DFT results

| formula | space group | case | theory | result | measured |
|---|---|---|---|---|---|
| BaAu₂O₂ | I4₁/amd | (101) surface | DFT (r2SCAN) | E_surf 0.77 J/m2 | - |
| AgHg₂InTe₄ | P4̄2m | pair: Ag Hg | PET-MAD, in a cluster expansion on structures that the potential relaxed and DFT didn't | order–disorder transition temperature from an MLIP-based cluster expansion 160 K; temperature of complete disorder from a cluster expansion fitted to a machine-learned potential 170 K; cluster-expansion antisite content at 1000 K based on a machine-learning force field 66.7 %; ordering energy from an MLIP-based cluster expansion 7 meV per atom | - |
| Tl₂CuF₆ | I4̄m2 | - | hybrid DFT (HSE06) | ΔEf -1.83 eV atom⁻¹ | - |
| BaS₂ | I4/mcm | - | DD-r²SCANH with spin-orbit coupling | energy by which the lowest direct gap exceeds the band gap with the DD-r2SCANH functional 0.34 eV | - |
| Cs₃Al₂H₉ | P6₃/mmc | - | r²SCANh | energy required to liberate one H₂ molecule 1.03 eV per molecule; first-step weight loss due to H₂ release 0.60 % | - |
| LaY2P3 | Immm | - | r²SCAN+rVV10 | mean atomic volume 24.4 Å^3/atom | - |
| Fe₃CrO₆ | Ia3̄ | - | r²SCAN+U | ρ_calc 5.08 g/cm³; ΔE vs. competing phases 24 meV per atom | - |
| Sr₂Fe₂Rh₃B₄ | Fmmm | - | DFT (r2SCAN) | incompressibility 140 GPa | - |
| Sc₄N | P3̄m1 | - | DFT (r2SCAN) | largest site-resolved magnetic moment 0.53 μB; saturation magnetic polarisation Js 0.10 T; magnitude of the spin polarization at the Fermi level 27 %; energy change from FM to the most stable non-FM ordering 9 meV per magnetic atom | - |
| C₁₃Sb₂H₂Br₆ | P1̄ | - | r²SCAN+rVV10 | mean atomic volume 17.4 Å^3/atom | - |
| ilmenite-type NiMnO₃ | R3̄ | - | DFT (r2SCAN) | modulus of rigidity (G) 112 GPa; Young's modulus (Y) 287 GPa | - |
| Al₂C | P3̄m1 | - | DFT (r2SCAN) | calculated energy band gap 0.00 eV | - |
| FeRh₃Al₄ | Im3̄m | - | DFT (r2SCAN) | ΔEf -0.91 eV atom⁻¹ | - |
| LiMgSc₅V₂N₈ | P3m1 | double counting: fixed, bands: r2scan, kelvin: 600 | r²SCAN+DMFT at 600 K with a fixed double counting, paramagnetic | maximum instantaneous local moment along a single axis (DMFT) 1.96 μB | - |
| Li8LuScTi4Te13 | P3m1 | - | DFT (r2SCAN) | ΔEf -1.09 eV atom⁻¹ | - |
| TiCu₃P₂ | P2/m | - | r²SCAN+rVV10 | mean atomic volume 13.8 Å^3/atom | - |
| Sc2Te2S | C2/c | - | r²SCAN+rVV10 | ρ_calc 4.73 g/cm³; ΔE vs. competing phases 17 meV per atom; cohesive energy Ec 4.98 eV atom⁻¹ | - |
| Ag₂OF₂ | I4̄m2 | - | hybrid DFT (HSE06) | calculated direct band gap 1.64 eV | - |
| TiTa₂Co₉ | P3̄m1 | (101̄1) surface | DFT (r2SCAN) | work function 4.54 eV | - |
| Zn₂TiMoN₄ | P3̄m1 | - | DFT (r2SCAN) | mean atomic volume 10.4 Å^3/atom | - |
| Ba₂OsC₂ | C2/m | - | DFT (r2SCAN) | mean atomic volume 23.5 Å^3/atom | - |
| InGaGe2Te | Imma | start: HSE06 | G₀W₀@HSE06 with spin-orbit coupling | energy margin of the topological classification (G0W0) 0.58 eV; E_inv (G0W0, negative for inverted bands) -0.58 eV; lasting inversion energy from one-shot GW -0.58 eV | - |
| LiMnF4 | C2/m | - | r²SCAN+U | incompressibility 64 GPa | - |
| Mn₄CoGa | P4₂/mmc | - | DFT (r2SCAN) | modulus of rigidity (G) 73 GPa; Young's modulus (Y) 177 GPa | - |
| Rb₂MnBrCl₆ | C2/m | - | hybrid DFT (HSE06) | ΔEf -1.37 eV atom⁻¹ | - |
| Ca₁₅CrMn₂Bi₆N₆ | P4/mmm | - | r²SCAN+rVV10 | incompressibility 64 GPa | - |
| InAlNbSe₅ | P1 | - | r²SCAN+rVV10 | mean atomic volume 25.2 Å^3/atom | - |
| LiPb₄MnTa₅S₁₁ | P3m1 | - | r²SCAN+rVV10 | magnetic moment per atom 0.00 Bohr magnetons per atom | - |
| NiMnTe₃ | P3̄ | - | r²SCAN+rVV10 | ΔEf -0.35 eV atom⁻¹ | - |
| Ag₃AlGe₂ | P6₃/mmc | - | DFT (r2SCAN) | magnetic moment per atom 0.00 Bohr magnetons per atom | - |
| PbMoO₄ | P1̄ | - | DFT (r2SCAN) | incompressibility 48 GPa | PbMoO4 (scheelite type, I41/a): bulk modulus 64 GPa (298 K, K' fixed at 4) |
| Mg₃Be₄CO₂N₂ | R3̄m | - | DFT (r2SCAN) | mean atomic volume 8.0 Å^3/atom | - |